Calculated properties

LiSr3TaO6 (lithium strontium tantalum oxide) in R-3c, No. 167, neutral O monovacancy (V_O), 44-atom simulation cell | DFT-r2SCAN | calculated largest energy gap near the Fermi level: 3.202 eV | calculated energy separation between the highest filled and lowest empty states: 1.008 eV